[r2SCAN+rVV10 shifted to the HSE06 gap] NdSmCl3 [C2/m]: refractive index at long wavelengths = 2.80, electronic permittivity = 7.82, refractive index at 589 nm = 2.02, birefringence at long wavelengths = 0.243, birefringence at 589 nm = 1.218, onset of direct absorption at 1 per μm = 1.15 eV
[r2SCAN shifted to the HSE06 gap] Li2PdF5 [Cmcm]: refractive index at long wavelengths = 1.79, electronic permittivity = 3.19, refractive index at 589 nm = 1.96, birefringence at long wavelengths = 0.501, birefringence at 589 nm = 0.854, onset of direct absorption at 1 per μm = 3.03 eV